Crystal, Space group, Method, Result
Ag2Cu3F8, C2/m, r²SCAN, elastic constant (C44) 4.3 GPa; elastic constant (C55) 10.6 GPa; elastic constant (C66) 5.4 GPa; elastic constant (C15) -13.5 GPa; elastic constant (C25) -6.2 GPa; elastic constant (C35) -7.7 GPa
AgZn6In, Pmm2, r²SCAN, elastic constant (C11) 65.6 GPa; elastic constant (C12) 73.3 GPa; elastic constant (C13) 78.5 GPa; elastic constant (C22) 116 GPa; elastic constant (C23) 63.9 GPa; elastic constant (C33) 126 GPa
Ag5BiO4, "P21/c, no. 14", r²SCAN, elastic constant (C11) 82.1 GPa; elastic constant (C12) 64.0 GPa; elastic constant (C13) 48.9 GPa; elastic constant (C22) 109 GPa; elastic constant (C23) 64.3 GPa; elastic constant (C33) 58.4 GPa
Ga4Mg2Sc3, "C2/m, no. 12", r²SCAN, elastic constant (C44) 55.5 GPa; elastic constant (C55) 43.2 GPa; elastic constant (C66) 67.3 GPa; elastic constant (C15) -0.3 GPa; elastic constant (C25) 5.9 GPa; elastic constant (C35) -20.1 GPa
Bi3CaSr, "Pnna, no. 52", r2SCAN+rVV10, elastic constant (C44) 28.2 GPa; elastic constant (C55) 16.4 GPa; elastic constant (C66) 23.2 GPa
LaMg2Zn3, "P6/mmm, no. 191", r²SCAN, elastic constant (C11) 101 GPa; elastic constant (C12) 33.0 GPa; elastic constant (C13) 28.9 GPa; elastic constant (C33) 135 GPa; elastic constant (C44) 45.4 GPa
Al2Pd2Sc, "C2/m, no. 12", r²SCAN, elastic constant (C11) 196 GPa; elastic constant (C12) 78.1 GPa; elastic constant (C13) 80.9 GPa; elastic constant (C22) 226 GPa; elastic constant (C23) 59.5 GPa; elastic constant (C33) 211 GPa
Ag2CdS3SeSi, "Cm, no. 8", r²SCAN, elastic constant (C11) 92.5 GPa; elastic constant (C12) 39.5 GPa; elastic constant (C13) 52.2 GPa; elastic constant (C22) 83.5 GPa; elastic constant (C23) 49.4 GPa; elastic constant (C33) 74.9 GPa
N2S3Y4, "Pnnm, no. 58", r²SCAN, elastic constant (C44) 51.7 GPa; elastic constant (C55) 55.3 GPa; elastic constant (C66) 43.7 GPa
Ti8CoAg3, P4/mmm, r²SCAN, elastic constant (C11) 225 GPa; elastic constant (C12) 49.8 GPa; elastic constant (C13) 106 GPa; elastic constant (C33) 157 GPa; elastic constant (C44) 82.4 GPa; elastic constant (C66) 42.0 GPa
F6In2Mn, "P-1, no. 2", r2SCAN+U, elastic constant (C44) 21.4 GPa; elastic constant (C55) 32.8 GPa; elastic constant (C66) 41.6 GPa; elastic constant (C14) -0.5 GPa; elastic constant (C15) -5.9 GPa; elastic constant (C16) -2.7 GPa
AuCaF5, "P-1, no. 2", r²SCAN, elastic constant (C45) -10.2 GPa; elastic constant (C46) 1.8 GPa; elastic constant (C56) 2.4 GPa
MgO12Si4Ti2, "P1, no. 1", r2SCAN+U, elastic constant (C11) 260 GPa; elastic constant (C12) 82.8 GPa; elastic constant (C13) 79.4 GPa; elastic constant (C22) 223 GPa; elastic constant (C23) 80.0 GPa; elastic constant (C33) 212 GPa
Pt6Ge2Si, P-62m, r²SCAN, elastic constant (C11) 260 GPa; elastic constant (C12) 213 GPa; elastic constant (C13) 174 GPa; elastic constant (C33) 220 GPa; elastic constant (C44) 73.7 GPa
BaN8Si6, "Imm2, no. 44", r²SCAN, elastic constant (C44) 84.1 GPa; elastic constant (C55) 145 GPa; elastic constant (C66) 97.9 GPa
Mo6O24Zn7, "P-1, no. 2", r2SCAN+U, elastic constant (C11) 119 GPa; elastic constant (C12) 53.2 GPa; elastic constant (C13) 52.7 GPa; elastic constant (C22) 92.2 GPa; elastic constant (C23) 20.5 GPa; elastic constant (C33) 62.3 GPa